Crystal & Space group & Functional & Electron band mass [m_e] \\
\hline
Li$_{3}$VS$_{3}$Te & R3m, #160 & r²SCAN & 2.21 \\
GeMg$_{3}$O$_{4}$ & R$\bar{3}$m, #166 & vdW-DF-C09 & 1.02 \\